Simulation summary

formula & case & functional & remark & wave number (harmonic) [cm^-1] & harmonic frequency of the deuterated isotopologue (D replacing H) [cm^-1] \\
\hline
OH-terminated amorphous SiO$_2$ (4.1 OH nm⁻²) & band of the bend of OH bonded to Si (the highest in wavenumber of 3 such; one mode per cell) at the reacting site before the step O-H* + Hf(NEtMe)4 → O-Hf(NEtMe)3* + HNEtMe, slab model with a cell area of 1.5 nm² & r²SCAN+rVV10 & such values missed their lab check in r2SCAN+rVV10; one small patch, and a learned potential made the glass & 1142 & 856 \\